When La₄SnAsTe₂ (space group P2/m, no. 10) is calculated with DFT-PBEsol, the density of states N(E) averaged over approximately E_F ± 0.2 eV is 0.370 states/eV per atom.

We ran DFT-PBEsol on the magnesium zinc mercury sulfide MgZn₂HgS₄ (space group I4̄, no. 82) and found that its conduction-band effective mass is 0.16 m_0.

When RePd5 (space group Cmmm) is calculated with DFT (r2SCAN), the mean atomic volume is 15 Å³ per atom.

When the magnesium zirconium tin nitride Mg₂ZrSnN₄ (space group P2/m, no. 10) is calculated with RPA@r2SCAN, the ΔE_f is -0.9 eV/atom.